Zn2SiO4 (Imma)
functional: GGA-PBEsol
formation enthalpy: -1.99 eV per atom
lab value: Zn2SiO4 (R-3): formation enthalpy -1636.7 kJ/mol (298 K)

orthorhombic Ca-La-Ir-Ni compound CaLaIrNi (Amm2)
functional: GGA-PBEsol
formation enthalpy: -0.37 eV per atom

TaGa2F8 (C2/m)
functional: r2SCAN+rVV10
remark: doubtful: two programs disagree under rVV10
lattice angle β of the conventional cell: 98.17 degrees

rhombohedral cesium sodium tin chloride CsNaSn2Cl6 (R3)
functional: PET-MAD-S 1.6 (machine-learned potential)
remark: without LO-TO splitting
ω_max(Γ): 276 cm-1

orthorhombic hafnium niobium carbide HfNbC2 (Pmmn)
functional: r²SCAN
ρ_calc: 10.37 g/cm³
mean distance to the closest neighbouring atom: 2.261 Å
cell parameter a: 3.217 Å
length of lattice vector b: 4.561 Å
c-axis lattice parameter: 6.447 Å
mean distance between the niobium site and the 6 closest atoms: 2.265 Å

orthorhombic potassium indium gallium hydride K2InGaH4 (Amm2)
functional: r²SCAN
remark: doubtful: two programs disagree under PBEsol
mean atomic volume: 19.8 Å³ per atom

rhombohedral PbIn2S2Te2 (R3m)
functional: r2SCAN+rVV10
frequency of the lowest Γ-point optical mode (negative values denote imaginary frequencies): -58.24 cm-1

CaOBr (C2/m)
functional: r2SCAN+D3(BJ)
remark: doubtful
harmonic mean of the directional hole effective masses: 1.165 m0